Calculated properties

wurtzite GaN (P63mc), In on Ga's site next to Mn on Ga's site, charge +1, spin 3/2, about C1 symmetry, nucleus: Ga with 4 N at 1.93 to 2.01 Å, 3.18 Å from the atom with the most spin; r2SCAN on HSE06 geometries (remark: the isotropic part lacks core polarization; in a test radical the isotropic part was over 25% off the all-electron value); gallium-69 contact hyperfine constant 20.5 MHz; dipolar hyperfine coupling T(⁶⁹Ga) (A∥ = A$_{iso}$ + 2T) 1.25 MHz
zinc blende GaP (#216), substitutional Ti on the Ga site, charge -1, spin 1, about Td symmetry, nucleus: Ga with 4 P at 2.35 to 2.36 Å, 7.72 Å from the atom with the most spin, mean of 12 alike; r2SCAN on HSE06 geometries (remark: the isotropic part lacks core polarization; in a test radical the isotropic part was over 25% off the all-electron value); gallium-69 contact hyperfine constant 2.85 MHz; dipolar hyperfine coupling T(⁶⁹Ga) (A∥ = A$_{iso}$ + 2T) 0.10 MHz
monoclinic Ga$_{2}$O$_{3}$, substitutional Fe on the Ga site complexed with substitutional F on the O site, charge +1, spin 5/2, on the O site with 3 Ga at a mean 1.91 Å and the Ga site with 6 O at a mean 2.00 Å, about C1 symmetry, nucleus: Ga with 4 O at 1.83 to 1.86 Å, 3.35 Å from the atom with the most spin; HSE06 hybrid DFT (remark: the isotropic part lacks core polarization); gallium-69 contact hyperfine constant 6.47 MHz; dipolar hyperfine coupling T(⁶⁹Ga) (A∥ = A$_{iso}$ + 2T) 0.88 MHz
zinc blende AsGa (#216), vacant As site complexed with substitutional C on the As site, charge +1, spin 1/2, about Cs symmetry, nucleus: Ga with 3 As at 2.41 Å, 4.27 Å from the atom with the most spin, mean of 2 alike; PBEsol on HSE06 geometries (remark: this charge is never the stable one; the isotropic part lacks core polarization); gallium-69 contact hyperfine constant 26.0 MHz; dipolar hyperfine coupling T(⁶⁹Ga) (A∥ = A$_{iso}$ + 2T) 22.0 MHz